Simulation summary

Compound & Space group & System & Theory & Remark & Result \\
\hline
monoclinic HfO2 & P21/c & Ca on Hf's site next to Ta on Hf's site, charge 0, spin 1/2, about C1 symmetry, nucleus: Hf with 7 O at 2.02 to 2.36 Å, 2.04 Å from the atom with the most spin & PBEsol on HSE06 geometries & this charge is never the stable one & net spin on the atom (in its Voronoi cell) -0.011 electrons \\
beta-Si3N4 & P63/m & Pd on Si's site, charge -3, spin 1/2, about C1 symmetry, nucleus: Pd with 4 N at 2.01 to 2.26 Å and 1 Si at 2.41 Å, part of the defect and with the most spin & DD-PBE0 on HSE06 geometries & - & net spin on the atom (in its Voronoi cell) 0.663 electrons \\
4H-silicon carbide & P6₃mc & vanadium atom occupying a Si lattice site paired with a C-site vacancy, 4H polytype, charge +1, spin 1, on the hexagonal site of C and the hexagonal site of Si, about C3v symmetry, nucleus: C with 4 Si at 1.86 to 1.91 Å, 3.48 Å from the atom with the most spin, mean of 6 alike & r2SCAN on HSE06 geometries & - & net spin on the atom (in its Voronoi cell) 0.025 electrons \\
ZrSiO4 & I41/amd & N on O's site next to N on O's site, charge +1, spin 1/2, about C1 symmetry, nucleus: Si with 3 O at 1.62 Å and 1 N at 1.77 Å, 2.57 Å from the atom with the most spin & PBEsol on HSE06 geometries & a lower, rearranged state exists & net spin on the atom (in its Voronoi cell) 0.026 electrons \\
HZO (HfZrO₄) & Pc & C atom occupying an O lattice site paired with an Y atom occupying a Hf lattice site, polar orthorhombic phase, Hf and Zr in alternate (001) planes, charge 0, spin 1/2, on the O site with 2 Hf and 2 Zr at a mean 2.19 Å, about C1 symmetry, nucleus: Hf with 6 O at 2.07 to 2.24 Å and 1 C at 2.41 Å, 2.41 Å from the atom with the most spin & r2SCAN on HSE06 geometries & this charge is never the stable one & net spin on the atom (in its Voronoi cell) 0.049 electrons \\
hexagonal lanthanum oxide & P3̄m1 & Zn atom occupying a La lattice site, charge +1, spin 1, about Cs symmetry, nucleus: La with 7 O at 2.30 to 2.70 Å, 2.7 Å from the atom with the most spin, mean of 2 alike & r2SCAN on HSE06 geometries & a lower, rearranged state exists & net spin on the atom (in its Voronoi cell) 0.010 electrons \\
rutile tin dioxide & - & Ag atom occupying a Sn lattice site, charge 0, spin 1/2, about C2h symmetry, nucleus: Sn with 6 O at 2.05 to 2.09 Å, 3.71 Å from the atom with the most spin, mean of 2 alike & DFT-HSE06 & - & net spin on the atom (in its Voronoi cell) 0.000 electrons; net d spin on the atom (in its PAW sphere) 0.001 electrons \\
alpha-quartz silica & P3₂21 & Tc atom occupying a Si lattice site, charge 0, spin 1/2, about C2 symmetry, nucleus: Si with 4 O at 1.60 to 1.62 Å, 3.16 Å from the atom with the most spin, mean of 2 alike & r2SCAN on HSE06 geometries & the ground state is unsure & net spin on the atom (in its Voronoi cell) 0.004 electrons \\
zinc-blende GaAs & F-43m & B on Ga's site next to Ga on As's site, charge -1, spin 1/2, about Cs symmetry, nucleus: As with 4 Ga at 2.45 to 2.46 Å, 4.1 Å from the atom with the most spin, mean of 2 alike & r2SCAN on HSE06 geometries & - & net spin on the atom (in its Voronoi cell) 0.018 electrons \\
zircon-type hafnium silicate & - & Bi atom occupying a Hf lattice site, charge 0, spin 1/2, about D2d symmetry, nucleus: Si with 4 O at 1.62 to 1.63 Å, 3.67 Å from the atom with the most spin, mean of 4 alike & DD-PBE0 on HSE06 geometries & - & net spin on the atom (in its Voronoi cell) 0.003 electrons \\
silicon (Si) & - & substitutional Au dopant paired with a substitutional Bi dopant, charge -1, spin 1/2, about C1 symmetry, nucleus: Si with 4 Si at 2.36 to 2.37 Å, 5.93 Å from the atom with the most spin & r2SCAN on HSE06 geometries & - & net spin on the atom (in its Voronoi cell) 0.036 electrons \\
gallium phosphide (GaP) & - & Cr atom occupying a Ga lattice site, charge 0, spin 3/2, about C3v symmetry, nucleus: Ga with 4 P at 2.35 to 2.36 Å, 3.96 Å from the atom with the most spin, mean of 3 alike & DFT-HSE06 & - & net spin on the atom (in its Voronoi cell) 0.019 electrons; net s spin on the atom (in its PAW sphere) 0.008 electrons; net p spin on the atom (in its PAW sphere) 0.015 electrons \\